Calculated properties

amorphous SiO2 with 4.1 OH per nm², reaction O-H* + Ru(EtCp)2 → O-Ru(EtCp)* + EtCpH (Ru(EtCp)2 = bis(ethylcyclopentadienyl)ruthenium) at a full inhibitor layer of bis(dimethylamino)dimethylsilane (bound by SiMe2(NMe2)2 + H* → SiC4H12N* + C2H7N; 2.1 per nm²), 1.45 nm² cell, gas at 10 Pa by transition-state theory on ωB97M-V//r2SCAN+rVV10 (remark: not checked against measurements; one patch of a glass that a learned potential made; the slab has a lower form; with estimated vibrations) => Arrhenius activation energy of the reaction from the adsorbed state (250 °C) 3.20 eV, log10 of the rate constant of the reaction from the adsorbed state in s⁻¹ (250 °C) -19.8, log10 of the reverse rate constant in s⁻¹ (250 °C) 6.6, Arrhenius activation energy of desorption of the gaseous product (250 °C) 0.52 eV, log10 of the rate constant of desorption of the gaseous product in s⁻¹ (250 °C) 12.7, log10 of the reaction probability per collision (250 °C) -30.3